Simulation summary

an interstitial C atom close to the interface between SiO2 and 4H-SiC(11-20) (0.8 Å into the amorphous SiO2 from interface 1, bonded to 1 C + 1 O at charge +2, bonded to 1 C + 1 O + 1 Si at charge 0) was studied in HISS (remark: one site in one model; a metastable level in HSE06; the same calculation in HSE06 missed its lab check), where its transition level above valence band of 4H-SiC (+2/+1) equals 2.25 eV and its transition level above valence band of 4H-SiC (+1/0) equals 0.88 eV.